Simulation summary

## HfSeTe, nanosheet
HSE06 results
remark: doubtful
ionization potential: 5.19 eV

## V3SiC [Pnma], neutral Si vacancy, 40-atom cell
GGA-PBEsol results
density of states within about 0.4 eV of the Fermi level: 0.676 states/eV per atom

## monoclinic ordered In0.625Ga0.375Se [Pm], V_Se× (site 8 of 8), 32-atom cell, chemical potentials of the pure elements
LDA results
remark: doubtful: it includes the strain energy of another functional's geometry
defect formation energy: 2.24 eV

## orthorhombic Fe3PtNi2 [Pmma]
GGA-PBEsol results
volume: 11.7 Å³ per atom

## monoclinic zirconium triselenide (ZrSe3) [P2_1/m], Ti_Se (site 3 of 3), substituted fraction x = 1/24
HSE06+D3(BJ) results
density of states within about 0.4 eV of the Fermi level: 0.150 states/eV per atom
spin polarisation near the Fermi level: 0.02 %
net spin moment of the cell: 2 μB
largest spin moment on one atom: 1.206 μB

## Sr2AlO3H [I4mm], Ga substituting for Al, 1 in 9
LDA results
remark: doubtful: it includes the strain energy of another functional's geometry
substitution energy: 3.20 eV

## In4Al2N3AsP2 [R3]
PET-OMat-S (machine-learned potential) results
volume: 19.0 Å³ per atom

## orthorhombic HfTiSiGeO8 [Imm2]
SevenNet-0 (machine-learned potential) results
energy of formation: -2.64 eV per atom

## orthorhombic Co3Pt13 [Amm2]
TM results
density of states within about 0.4 eV of the Fermi level: 1.237 states/eV per atom
spin polarisation near the Fermi level: -27.24 %
largest spin moment on one atom: 2.171 μB

## chalcopyrite magnesium germanium phosphide, Nb_Ge, substituted fraction x = 1/8
DSH results
calculated gap between filled and empty levels: 1.282 eV
net spin moment of the cell: 1 μB
largest spin moment on one atom: 0.705 μB

## trigonal Hf2ZrNbS8 [P3m1], As_S (site 1 of 8), substituted fraction x = 1/24
HSE06+D3(BJ) results
density of states within about 0.4 eV of the Fermi level: 0.199 states/eV per atom

## FePdSb4 [P21/c], (001) surface, 12.8 Å film
HSE06 results
work function: 4.24 eV

## orthorhombic Ca4NBiSe [Cmcm]
HSE06 results
calculated widest gap near the Fermi level: 1.548 eV
calculated gap between filled and empty levels: 1.548 eV

## Cu2ZnSiS4 [Pmn21], Ge substituting for Zn, 1 in 4
HSE06 results
calculated widest gap near the Fermi level: 2.560 eV
calculated gap between filled and empty levels: 2.560 eV
measured: undoped Cu2ZnSiS4 (orthorhombic, wurtzite-derived, Pmn21): band gap = 3.25 eV

## tetragonal Fe8Pt [I4/mmm], (1 0 0) surface plane, thickness t = 4.3 Å
r²SCAN results
remark: doubtful: it includes the strain energy of another functional's geometry
surface energy: 2.53 J/m²

## tetragonal WPd5Cu4 [P4/mmm], (1 1 0) surface plane, thickness t = 3.9 Å
optB88-vdW results
work function: 5.07 eV